DFT results

Mg4SSe3 (space group R3m, rhombohedral)
functional: MACE-MPA-0 (machine-learned potential)
remark: without LO-TO splitting
highest optical phonon frequency at Γ: 362 cm⁻¹